hybrid DFT (HSE06) predicts that LiBaSb in P63/mmc has a calculated least direct gap of 1.45 eV, a calculated band gap with spin-orbit coupling of 1.04 eV and a calculated least direct gap with spin-orbit coupling of 1.24 eV.
DFT (r2SCAN) gives Pt3GaB in P21/m an electrons per atom (filled shells, B 2p) of 2.4 and a band centre from the Fermi level (filled shells, B 2p) of -5.61 eV.
DFT (r2SCAN) gives TbNiC2 in Amm2, No. 38 a states at the Fermi level of 0.28 per eV per atom.
r²SCAN+rVV10 gives Ba3P3I2 in Pnma, No. 62 a states at Fermi level with spin-orbit coupling of 0.17 per eV per atom.